First-principles data

PBE run on In₃PAs₂ in C2, ordered, space group C2, 50% unlike pairs finished: volume = 28.8 Å³ per atom
PET-OMat-S (machine-learned potential) run on CuIn4AuSn4 in C2 finished: volume = 25.1 Å³ per atom